DFT-HSE06 gives MnPbRb₂S₄ (I4̄2m, tetragonal) (remark: not the ground state) a net magnetic moment μ of 0.0 μB/atom.